[DFT-PBEsol] ordered ZnS0.5Se0.5 (P-4m2) (remark: doubtful): c-axis component of the lattice thermal conductivity tensor at 300 K = 17.12 W m⁻¹ K⁻¹
[DFT-PBEsol] Al3Cu2 (P-3m1), -2% biaxial strain in the (0001) plane: density of states within about 0.2 eV of the Fermi energy = 0.236 states/eV per atom, intraband plasma frequency ω_p (isotropic average) = 6.339 eV, in-plane Drude plasma frequency = 6.552 eV, Drude plasma energy ħω_p along the c axis = 5.889 eV, product of resistivity and electron mean free path, averaged over directions = 12.86 10⁻¹⁶ Ω m², product of resistivity and electron mean free path in the ab plane = 12.17 10⁻¹⁶ Ω m²